{"compound": "ZrTi2B2", "space_group": "No. 139", "method": "SevenNet-0 (machine-learned potential)", "ΔH_f [eV/atom]": -0.5}
{"compound": "HfTiVN3", "space_group": "No. 44", "method": "TM", "near-Fermi-level density of states (DOS, window half-width ≈ 0.2 eV) [states/eV per atom]": 0.522}
{"compound": "Mg4TeSe3", "space_group": "No. 221", "system": "+1% biaxial strain in the (111) plane", "method": "HSE06", "a-axis lattice constant [Å]": 5.624, "ρ [g/cm³]": 4.311, "average nearest-neighbor distance [Å]": 2.812, "shortest Mg–X distance (X in the first shell) [Å]": 2.812, "maximum first-shell Mg–neighbour separation r_max [Å]": 2.812, "strain perpendicular to the (111) plane [%]": -0.575}
{"compound": "BeSnGe2P4", "space_group": "No. 82", "method": "r2SCAN", "remark": "without LO-TO splitting", "highest phonon wavenumber at q = 0 (without LO–TO splitting) [cm⁻¹]": 522}